According to DD-PBE0 on HSE06 geometries, a complex of a Ga monovacancy and N replacing As in gallium arsenide (GaAs) (charge -1, spin 1, about Cs symmetry, nucleus: As with 4 Ga at 2.45 to 2.47 Å, 4.06 Å from the atom with the most spin, mean of 2 alike) has a quadrupole coupling constant e²qQ/h of ⁷⁵As of 8.94 MHz and a Voronoi spin population of the atom of 0.041 electrons.